Simulation summary

compound & space group & case & theory & calculated direct gap E$_g$,dir [eV] \\
\hline
Ag3AlGa2S6 & P31c & +2.4% uniaxial strain along [11-20], other dimensions held & GGA-PBEsol & 1.151 \\